DFT results

Calculations on CsK3Pt2C4 (P3m1, no. 156) with GGA-PBE yield a ρ_calc of 4.362 g cm⁻³, an average distance from each atom to its closest neighbor of 2.166 Å, a length of lattice vector a of 5.372 Å, a unit-cell parameter c of 10.49 Å, an average bond length from Cs to its 15 closest atoms of 3.668 Å and an average bond length from K to its 15 closest atoms of 3.657 Å. Calculations on Ga2AlInO6 (R3, no. 146) with GGA-PBEsol yield a me* of 0.25 m₀.